compound	space group	method	V/N [A^3/atom]
orthorhombic TiRhPdAu	Pmmm	r2SCAN	15.1